Calculated properties

At the DD-r²SCAN level, the V_O–V_O center in monoclinic ZrO2 (most stable geometry for each charge state) (remark: not checked against measurements) shows a relaxation volume in charge state 0 of -1.6 Å³, a dE_f/dε for biaxial strain in the (001) plane, tension positive, q = 0 of -32 meV/% and a strain derivative of the defect formation energy under uniaxial tension along [100], charge state 0 of -1 meV/%.
At the PBEsol level, the Au_Ti–V_Ti center in rock-salt TiN (lowest-energy structure on the migration pathway) (remark: not checked against measurements) shows a trace of the relaxation volume tensor of 7.5 Å³.
According to r2SCAN, the V_Si–F_i center in diamond cubic Si (most stable geometry for each charge state) (remark: the spin is unsure) has a relaxation volume (charge state -1, electron reservoir at the VBM) of -0.9 Å³, a relaxation volume of the defect with charge -1, electron chemical potential at the CBM of 1.9 Å³, a rate of change of the formation energy with equibiaxial tensile strain in (001), charge -1, Fermi level at the top of the valence band of 7 meV/%, a strain derivative of the defect formation energy for uniaxial stress along [110] (tensile strain positive), charge state -1, EF at the VBM, minimum over defect orientations of -30 meV/% and an upper limit over orientations of the formation energy vs. tensile strain slope, uniaxial stress along [110], charge -1, Fermi energy at the valence band edge of 37 meV/%.
According to HSE06, a Zr_Hf center in m-HfO2 (most stable geometry for each charge state) (remark: not checked against measurements) has a relaxation volume (charge state -1, electron reservoir at the VBM) of 3.2 Å³ and a relaxation volume of the defect with charge -1, electron chemical potential at the CBM of 3.2 Å³.
According to r2SCAN, a P_i center in TiSi [Pnma] has a point-defect relaxation volume from a 192-site supercell calculation of 17.0 Å³, a distance from the point-defect atom to the closest titanium atom of 2.27 Å and a QTAIM charge of the P defect atom of -1.63 e.
According to HSE06, a Fe_i center in bixbyite In2O3 (lowest-energy structure on the migration pathway) (remark: not checked against measurements) has a relaxation volume (charge state +3, electron reservoir at the VBM) of 11.5 Å³ and a relaxation volume of the defect with charge +3, electron chemical potential at the CBM of 29.3 Å³.
At the HSE06 level, a Ta_Hf center in HfZrO4 [Pc] (ordered alloy, lowest-energy configuration for each charge state) (remark: not checked against measurements) shows a relaxation volume (charge state +1, electron reservoir at the VBM) of -3.4 Å³, a relaxation volume of the defect with charge +1, electron chemical potential at the CBM of -1.6 Å³, a rate of change of the formation energy with equibiaxial tensile strain in (001), charge +1, Fermi level at the top of the valence band of 55 meV/% and a linear coefficient of E_f(ε) for uniaxial stress in the [100] direction, ε > 0 in tension, charge state +1, εF at the VBM of -12 meV/%.
According to DD-r²SCAN, the F_O–N_O center in alpha-Al2O3 [R-3c] (most stable geometry for each charge state) (remark: not checked against measurements) has a relaxation volume in charge state 0 of 3.8 Å³, a dE_f/dε for biaxial strain in the (001) plane, tension positive, q = 0 of -101 meV/%, a lowest slope of formation energy vs. tensile strain among defect orientations, uniaxial stress along [100], charge 0 of -61 meV/% and a dE_f/dε for uniaxial stress ∥ [100] (ε > 0 in tension, q = 0, max. over orientations) of -8 meV/%.
According to HSE06, an Y_Ge center in quartz-type GeO2 (most stable geometry for each charge state) (remark: not checked against measurements) has a relaxation volume (charge state -1, electron reservoir at the VBM) of 26.7 Å³, a relaxation volume of the defect with charge -1, electron chemical potential at the CBM of 17.7 Å³, a rate of change of the formation energy with equibiaxial tensile strain in (001), charge -1, Fermi level at the top of the valence band of -99 meV/%, a strain derivative of the defect formation energy for uniaxial stress along [100] (tensile strain positive), charge state -1, EF at the VBM, minimum over defect orientations of -61 meV/% and an upper limit over orientations of the formation energy vs. tensile strain slope, uniaxial stress along [100], charge -1, Fermi energy at the valence band edge of 11 meV/%.
At the r2SCAN level, a H_i center in Mo [Im-3m] (H at its preferred site, with 4 Mo in its coordination shell) (remark: rough, from a coarse k-mesh) shows a trace of the relaxation volume tensor of 2.8 Å³.
According to DD-r²SCAN, a Zr_Sc center in cubic Sc2O3 (most stable geometry for each charge state) (remark: not checked against measurements) has a relaxation volume (charge state -1, electron reservoir at the VBM) of 6.2 Å³, a relaxation volume of the defect with charge -1, electron chemical potential at the CBM of 4.9 Å³, a minimum dE_f/dε over defect orientations for biaxial tensile strain in the (001) plane, q = -1, EF at the VBM of -86 meV/%, an upper bound over defect orientations of the formation energy change per unit tensile biaxial strain in the (001) plane, charge -1, Fermi level at VBM of -75 meV/%, a strain derivative of the defect formation energy for uniaxial stress along [110] (tensile strain positive), charge state -1, EF at the VBM, minimum over defect orientations of -59 meV/% and an upper limit over orientations of the formation energy vs. tensile strain slope, uniaxial stress along [110], charge -1, Fermi energy at the valence band edge of -7 meV/%.
According to HSE06, the V_O–H_i center in hafnon (HfSiO4) (most stable geometry for each charge state) (remark: not checked against measurements) has a relaxation volume (charge state -2, electron reservoir at the VBM) of 2.3 Å³ and a relaxation volume of the defect with charge -2, electron chemical potential at the CBM of -5.6 Å³.
At the r2SCAN level, a Pt_Si center in MoSi2 [I4/mmm] shows a point-defect relaxation volume from a 225-site supercell calculation of 7.0 Å³, a distance from the point-defect atom to the closest silicon atom of 2.48 Å, an off-center displacement of the Pt defect atom of 0.12 Å and a QTAIM charge of the Pt defect atom of -1.37 e.
At the r2SCAN level, a Si_Ta center in rock-salt TaC (remark: not checked against measurements) shows a trace of the relaxation volume tensor of -3.4 Å³, a strain derivative of the formation energy under tensile biaxial strain in the (001) plane of 118 meV/% and a strain coefficient of the formation energy for uniaxial stress along [100], tension positive of 50 meV/%.
At the r2SCAN level, a Hf_Zn center in wurtzite ZnO (most stable geometry for each charge state) (remark: not checked against measurements) shows a relaxation volume (charge state +2, electron reservoir at the VBM) of 12.8 Å³, a relaxation volume of the defect with charge +2, electron chemical potential at the CBM of 16.1 Å³, a rate of change of the formation energy with equibiaxial tensile strain in (001), charge +2, Fermi level at the top of the valence band of -184 meV/% and a linear coefficient of E_f(ε) for uniaxial stress in the [100] direction, ε > 0 in tension, charge state +2, εF at the VBM of -48 meV/%.
According to r2SCAN, an Ag_i center in β-Si3N4 (lowest-energy structure on the migration pathway) (remark: not checked against measurements) has a relaxation volume in charge state 0 of 5.1 Å³.
According to DD-r²SCAN, the F_C–F_i center in 4H-SiC (most stable geometry for each charge state) (remark: not checked against measurements) has a relaxation volume (charge state +1, electron reservoir at the VBM) of 10.8 Å³, a relaxation volume of the defect with charge +1, electron chemical potential at the CBM of 11.3 Å³, a rate of change of the formation energy with equibiaxial tensile strain in (001), charge +1, Fermi level at the top of the valence band of -325 meV/%, a strain derivative of the defect formation energy for uniaxial stress along [100] (tensile strain positive), charge state +1, EF at the VBM, minimum over defect orientations of -154 meV/% and an upper limit over orientations of the formation energy vs. tensile strain slope, uniaxial stress along [100], charge +1, Fermi energy at the valence band edge of -82 meV/%.
At the HSE06 level, a W_Ga center in monoclinic Ga2O3 (most stable geometry for each charge state) (remark: not checked against measurements) shows a relaxation volume (charge state +2, electron reservoir at the VBM) of 4.9 Å³ and a relaxation volume of the defect with charge +2, electron chemical potential at the CBM of 19.8 Å³.
According to DD-r²SCAN, a N_C center in diamond (C) (most stable geometry for each charge state) has a relaxation volume (charge state -1, electron reservoir at the VBM) of 2.4 Å³, a relaxation volume of the defect with charge -1, electron chemical potential at the CBM of 1.5 Å³, a rate of change of the formation energy with equibiaxial tensile strain in (001), charge -1, Fermi level at the top of the valence band of -125 meV/%, a strain derivative of the defect formation energy for uniaxial stress along [110] (tensile strain positive), charge state -1, EF at the VBM, minimum over defect orientations of -180 meV/% and an upper limit over orientations of the formation energy vs. tensile strain slope, uniaxial stress along [110], charge -1, Fermi energy at the valence band edge of 56 meV/%.
At the r2SCAN level, a N_i center in CoSi [P2_13] (remark: it's magnetic in only some functionals) shows a point-defect relaxation volume from a 216-site supercell calculation of 10.9 Å³, a distance from the point-defect atom to the closest silicon atom of 1.69 Å and a QTAIM charge of the N defect atom of -2.02 e.
According to r2SCAN, a Si_i center in CaSi2 [R-3m] (lowest-energy non-dumbbell interstitial found, in an open site) has a point-defect relaxation volume from a 96-site supercell calculation of 10.2 Å³ and a QTAIM charge of the Si interstitial atom of -0.45 e.
At the r2SCAN level, an Y_Al center in Al3Y [P6_3/mmc] shows a point-defect relaxation volume from a 96-site supercell calculation of 15.7 Å³ and a QTAIM charge of the Y antisite atom of 1.13 e.
At the r2SCAN level, a Pb_Si center in α-quartz SiO2 [P3_221] (most stable geometry for each charge state) (remark: not checked against measurements) shows a relaxation volume in charge state 0 of 16.0 Å³, a dE_f/dε for biaxial strain in the (001) plane, tension positive, q = 0 of -64 meV/%, a lowest slope of formation energy vs. tensile strain among defect orientations, uniaxial stress along [100], charge 0 of -46 meV/% and a dE_f/dε for uniaxial stress ∥ [100] (ε > 0 in tension, q = 0, max. over orientations) of 13 meV/%.
At the HSE06 level, O on N's site in BN [F-43m] (in its lowest form at each charge) (remark: not checked against measurements) shows a relaxation volume (charge state -1, electron reservoir at the VBM) of 4.6 Å³, a relaxation volume of the defect with charge -1, electron chemical potential at the CBM of 4.1 Å³, a minimum dE_f/dε over defect orientations for biaxial tensile strain in the (001) plane, q = -1, EF at the VBM of -202 meV/%, an upper bound over defect orientations of the formation energy change per unit tensile biaxial strain in the (001) plane, charge -1, Fermi level at VBM of -141 meV/%, a strain derivative of the defect formation energy for uniaxial stress along [110] (tensile strain positive), charge state -1, EF at the VBM, minimum over defect orientations of -139 meV/% and an upper limit over orientations of the formation energy vs. tensile strain slope, uniaxial stress along [110], charge -1, Fermi energy at the valence band edge of -4 meV/%.
At the r2SCAN level, a Ti_Si center in NbSi2 [P6_222] shows a point-defect relaxation volume from a 243-site supercell calculation of 5.9 Å³, a distance from the point-defect atom to the closest silicon atom of 2.62 Å, an off-center displacement of the Ti defect atom of 0.08 Å and a QTAIM charge of the Ti defect atom of 1.17 e.
According to r2SCAN, Ga on N's site in wurtzite GaN [P63mc] (in its lowest form at each charge) (remark: not checked against measurements) has a relaxation volume (charge state +1, electron reservoir at the VBM) of 18.0 Å³, a relaxation volume of the defect with charge +1, electron chemical potential at the CBM of 23.7 Å³, a rate of change of the formation energy with equibiaxial tensile strain in (001), charge +1, Fermi level at the top of the valence band of -355 meV/% and a linear coefficient of E_f(ε) for uniaxial stress in the [100] direction, ε > 0 in tension, charge state +1, εF at the VBM of -120 meV/%.
At the r2SCAN level, Zr_Si–Si_i defect pair in ZrSi [Cmcm] (most stable of the geometries considered) shows a point-defect relaxation volume from a 96-site supercell calculation of 33.7 Å³, a QTAIM charge of the Zr antisite atom of 0.59 e and a QTAIM charge of the Si interstitial atom of -1.16 e.
At the HSE06 level, W on In's site next to Zn on Ga's site in InGaZnO4 [P2/m] (with its cations ordered, in its lowest form at each charge) (remark: not checked against measurements) shows a relaxation volume (charge state +1, electron reservoir at the VBM) of 4.3 Å³ and a relaxation volume of the defect with charge +1, electron chemical potential at the CBM of 8.0 Å³.
At the r2SCAN level, interstitial B in Ir [Fm-3m] shows a point-defect relaxation volume from a 216-site supercell calculation of 9.3 Å³, a distance from the point-defect atom to the closest iridium atom of 2.05 Å and a QTAIM charge of the B defect atom of 0.39 e.
At the r2SCAN level, the W_Nb–V_Nb center in body-centered cubic Nb (lowest-energy structure on the migration pathway) (remark: a rival form or path lies close; the same calculation in PBEsol missed its lab check) shows a trace of the relaxation volume tensor of -10.1 Å³.
According to DD-r²SCAN, Cl on As's site in zinc-blende GaAs [F-43m] (in its lowest form at each charge) has a relaxation volume (charge state +2, electron reservoir at the VBM) of 12.1 Å³, a relaxation volume of the defect with charge +2, electron chemical potential at the CBM of 48.6 Å³, a rate of change of the formation energy with equibiaxial tensile strain in (001), charge +2, Fermi level at the top of the valence band of -65 meV/% and a linear coefficient of E_f(ε) for uniaxial stress in the [110] direction, ε > 0 in tension, charge state +2, εF at the VBM of -32 meV/%.
At the DD-r²SCAN level, the Ge_La–V_O center in A-type La2O3 (most stable geometry for each charge state) (remark: not checked against measurements) shows a relaxation volume (charge state -1, electron reservoir at the VBM) of 5.4 Å³, a relaxation volume of the defect with charge -1, electron chemical potential at the CBM of 5.0 Å³, a rate of change of the formation energy with equibiaxial tensile strain in (001), charge -1, Fermi level at the top of the valence band of -49 meV/%, a strain derivative of the defect formation energy for uniaxial stress along [100] (tensile strain positive), charge state -1, EF at the VBM, minimum over defect orientations of -20 meV/% and an upper limit over orientations of the formation energy vs. tensile strain slope, uniaxial stress along [100], charge -1, Fermi energy at the valence band edge of -4 meV/%.